* Na2HgBr4 [Cmmm], neutral Hg-on-Na antisite, 28-atom cell: evGW0@r2SCAN (remark: doubtful) computed largest spacing between adjacent energy levels near the Fermi level 1.603 eV
* TiO2 [P6_3/mmc, #194]: evGW0@r2SCAN computed Eg 6.48 eV [measured: TiO2 (phase not stated): band gap = 3.0 eV (298 K)]
* Nb3Mo2 [I4/mmm, #139], neutral vacant Nb site (14-fold site), 25-atom cell, Mo-rich growth conditions: SG4 defect formation enthalpy ΔHf 4.05 eV
* paraelectric SbSI, Cd-for-Sb substitution, 1 of 8 replaced: HSE06+D3(BJ) (remark: doubtful: the run may have ended in a false, metastable or unconverged electronic or spin state) substitution energy 0.88 eV
* W3GaAl3Ge2 [C2]: r2SCAN+SOC computed Eg 0.00 eV
* CoIn2O4 [Fd-3m, #227], neutral vacant In site, 28-atom host supercell: optB88-vdW total spin magnetic moment of the cell 15 μ_B, largest single-site spin moment (m_max) 2.832 μ_B
* RhPd(10-11) surface [P-3m1, #164], 9.1 Å slab: TM D(E) averaged from about 0.2 eV below to about 0.2 eV above EF 1.872 states/eV per atom
* FeSi2 [P4/mmm], Sb substituting for Fe, 1 in 8: DFT-PBEsol D(E) averaged from about 0.4 eV below to about 0.4 eV above EF 0.423 states/eV per atom, spin polarisation in the vicinity of the Fermi level 8.94 %, total spin magnetic moment of the cell 5.076 μ_B, largest single-site spin moment (m_max) 0.778 μ_B
* HfNi2ZnAl4 [I4/mmm], Ta substituting for Hf, 1 in 4: DFT-r2SCAN substitution energy 0.39 eV
* Ruddlesden–Popper Sr3V2O7, As-for-O substitution (site 2 of 3), 1 of 28 replaced: DFT-r2SCAN (remark: doubtful: the cells may be in different spin or electronic states, so their differences needn't come from the stated change) lattice parameter a 3.857 Å, unit cell dimension c 20.70 Å, relative change in volume per atom 4.689 %
* V2Ru3Fe3 [R3m, #160], Cu-for-Fe substitution (next to 1 Fe, 7 Ru and 6 V), 1 of 12 replaced: DFT-PBEsol D(E) averaged from about 0.4 eV below to about 0.4 eV above EF 0.828 states/eV per atom, spin polarisation in the vicinity of the Fermi level -2.21 %, total spin magnetic moment of the cell 31.11 μ_B, largest single-site spin moment (m_max) 2.872 μ_B
* Rb2LiAlH6 [Fm-3m, #225], Ba-for-Rb substitution, 1 of 8 replaced: DFT-PBEsol substitution energy -0.38 eV
* KMgSbBr6 [P312, #149]: SCAN volume per atom 34.2 Å^3/atom
* AgAl2Te4 [P-42m], neutral Ag vacancy, 28-atom cell: HSE03 D(E) averaged from about 0.4 eV below to about 0.4 eV above EF 0.193 states/eV per atom
* YZnPO [C2/m, #12]: MACE-MPA-0+D3(BJ) (machine-learned potential) volume per atom 16.4 Å^3/atom
* NbAu2Ag, (110) slab, approximately 8 Å thick, with Cu on the outermost Ag sites: SOGGA work function Φ 4.50 eV
* CaCu2As2(11-20) surface [P-3m1, #164], 8.0 Å slab: DFT-HSE06 work function Φ 4.36 eV
* ZnNbF6(11-20) surface [R-3, #148], 10.5 Å slab: MVS E_vac − E_CBM 3.99 eV
* Ge2Si [C222_1, #20], P-for-Ge substitution (site 2 of 3), 1 of 32 replaced: DFT-HSE06 computed largest spacing between adjacent energy levels near the Fermi level 1.098 eV, computed energy of the lowest unoccupied state relative to the highest occupied state 0.000 eV
* Sr3In4Al2(010) surface [C2/m, #12], 9.7 Å slab: DFT-HSE06 (remark: doubtful: it includes the strain energy of another functional's geometry) surface energy 0.78 J/m2
* Mg2Pd2Ga3(001) surface [C2/m, #12], 12.4 Å slab: DFT-r2SCAN (remark: doubtful) D(E) averaged from about 0.2 eV below to about 0.2 eV above EF 0.332 states/eV per atom
* SrPS4 [P-1], (001) surface, 14.9 Å film: r2SCAN+rVV10 ionization energy 6.16 eV
* NiCuAl3 [P3m1, #156], Fe-for-Ni substitution, x_Fe = 16.7%: MS-PBEl D(E) averaged from about 0.4 eV below to about 0.4 eV above EF 0.225 states/eV per atom
* GaNbO4 [P2/c], Ta substituting for Nb, 1 in 8: WC computed largest spacing between adjacent energy levels near the Fermi level 3.064 eV, computed energy of the lowest unoccupied state relative to the highest occupied state 3.064 eV